Task: estimate the one-shot HSE06 on r2SCAN+rVV10 orbitals and geometries result for a free-standing Hf0.5Zr0.5O2 slab (parent phase: polar orthorhombic Pca21, orientation: (100), cation layers: 3) (Ps along c, interleaved Hf and Zr atomic layers, nothing adsorbed) (remark: not checked against measurements; it may have no barrier to the lower form; only metastable).
Answer: surface energy (mean of both faces) 1.84 J/m2 and energy relative to the bulk monoclinic (P21/c) phase 1043.4 meV per cation